Simulation summary

Compound  Space group  Case  Theory  Result
VS2  P-3m1  sheet, 3 layers  PBE  E_vac − EF 5.51 eV
Ga2AlP3  P3m1  (11-20) surface, 7.7 Å film  PW91  electron affinity (EA) 4.28 eV